Ba3Ag3Cd2InGe6 (space group F222), +3.38% shear strain between [010] and [100]
functional: PBEsol+D3(BJ)
theoretical band gap: 0.00 eV

tetragonal BaHgAsF (space group #129), at 4.5 GPa
functional: LDA
volume: 20.3 Å³/atom

triclinic C₄H₆N₄O₃S₂ (space group #2), -1.5% biaxial strain in the (100) plane
functional: rVV10
remark: doubtful
electron effective mass: 2.99 m_e

rhombohedral Mg₄RhPd₂Ag (space group #166), -1.5% biaxial strain in the (11-20) plane
functional: r2SCAN
volume: 15.6 Å³/atom

trigonal Mn₃ZnSeTe₃ (space group #156), on the lattice of Cd3ZnSeTe3
functional: LDA
largest spin moment on one atom: 4.316 μB

trigonal ZrSi₅C₃Ge₃ (space group #156)
functional: PET-MAD-S 1.6 (machine-learned potential)
lowest optical phonon at the zone centre (negative if imaginary): 23.75 cm⁻¹

rhombohedral Cu₃AuS₂ (space group #155), +3% uniaxial strain along [0001]
functional: SevenNet-l3i5 (machine-learned potential)
energy relative to the unstrained cell: 1.621 meV/atom
uniaxial stress, positive in tension: 0.798 GPa

cubic ScCa₂TaO₆ (space group #225)
functional: DD-r2SCANH
theoretical band gap: 5.53 eV

IrCuS4 (space group P2/m)
functional: r2SCAN
mean distance from the Cu site to its 4 nearest neighbours: 2.254 Å

Cd2Hg2SeTe3 (space group Fmm2)
functional: r2SCAN
volume: 33.8 Å³/atom

orthorhombic IrCoNi₂Al₄ (space group #69)
functional: PET-OMat-S (machine-learned potential)
transverse speed of sound in a polycrystal: 2.814 km/s
elastic Debye temperature: 405.6 K

rhombohedral InScZnO₄ (space group #160), +2% biaxial strain in the (0001) plane
functional: PBEsol
volume: 12.8 Å³/atom

W2Mo2S2Te5Se (space group Cm), +3% biaxial strain in the (001) plane
functional: rev-vdW-DF2
hole mass (harmonic mean over directions): 1.320 m_e
energy relative to the unstrained cell: 21.04 meV/atom
mean in-plane stress, positive in tension: 4.680 GPa

orthorhombic InGa₆As₅Sb₂ (space group #44)
functional: r2SCAN
volume: 25.2 Å³/atom

MnFe8Pd2Ni (space group Pmm2), -1.2% uniaxial strain along [001]
functional: MACE-MPA-0 (machine-learned potential)
volume: 12.4 Å³/atom

rhombohedral Al₆SbAs₅ (space group #146)
functional: MACE-MPA-0 (machine-learned potential)
formation energy: -0.42 eV/atom